Simulation summary

1. cubic AgScYZn (F-43m): optB88-vdW enthalpy of formation -0.35 eV per atom